SnAgSc in P63mc, Cd-for-Sn substitution, 1 in every 12 substituted
functional: WC
mean density of states in a window of roughly ±0.4 eV centred on EF: 0.361 states/eV per atom

CoTi2, (001) slab, film thickness ~10 Å, {100}-oriented with respect to the parent cubic axes, Zr in place of the outermost Ti
functional: WC
workfunction: 4.05 eV

Ir4Rh4Ni in I4/mmm, (100) surface, 8.0 Å film
functional: PBEsol
mean density of states in a window of roughly ±0.2 eV centred on EF: 1.534 states/eV per atom

(110) AlPt5 surface in P4/mmm, film thickness 9.8 Å
functional: r2SCAN
specific surface energy: 1.89 J m⁻²

InPd5 in R32
functional: HISS
mean density of states in a window of roughly ±0.4 eV centred on EF: 0.448 states/eV per atom

Sn2Pd4La in P42/mnm
functional: MS0
mean density of states in a window of roughly ±0.4 eV centred on EF: 0.554 states/eV per atom

(100) FeBaP surface in P4/nmm, film thickness 5.7 Å
functional: r2SCAN
mean density of states in a window of roughly ±0.2 eV centred on EF: 0.555 states/eV per atom
spin polarisation near the Fermi level: -49.44 %
largest local spin magnetic moment μ_spin: 2.773 Bohr magnetons

NbRhAs2 in Pnma
functional: r2SCAN
mean density of states in a window of roughly ±0.4 eV centred on EF: 0.452 states/eV per atom